| Crystal | Functional | Remark | Result |
|---|---|---|---|
| cubic LaBi(100) grown on trigonal La2O3(0001) | r2SCAN+rVV10 | - | minimum atom–atom distance between film and substrate 2.23 Å; interfacial dipole shift 0.65 eV |
| hexagonal YSi2(10-11) grown on orthorhombic Si2N2O(110) | r2SCAN+rVV10 | this method failed a lab check: work of separation | work per unit area to separate the interface into two free surfaces 1.51 J m⁻² |